{"formula": "monoclinic LiBa2IrGe2", "sg": "P21", "xc": "DFT-PBE", "net magnetization [μ_B/atom]": 0.00}
{"formula": "hexagonal LiEuF3", "sg": "P63/m", "xc": "DFT (r2SCAN)", "net magnetization [μ_B/atom]": 1.40}
{"formula": "hexagonal SrNi3B2", "sg": "P6/mmm", "xc": "DFT (r2SCAN)", "net magnetization [μ_B/atom]": 0.00}
{"formula": "monoclinic Na2LaBiS4", "sg": "C2", "xc": "HSE06+D3", "net magnetization [μ_B/atom]": 0.00}
{"formula": "Th2O3I2", "sg": "P-3m1", "xc": "r²SCAN+rVV10", "net magnetization [μ_B/atom]": 0.00}
{"formula": "cubic Os2TaAl", "sg": "Fm-3m", "xc": "DFT (r2SCAN)", "net magnetization [μ_B/atom]": 0.00}
{"formula": "KFe2P2", "sg": "I4/mmm", "xc": "DFT (r2SCAN)", "net magnetization [μ_B/atom]": 0.00}
{"formula": "Na3Hg", "sg": "P63/mmc", "xc": "DFT (r2SCAN)", "net magnetization [μ_B/atom]": 0.00}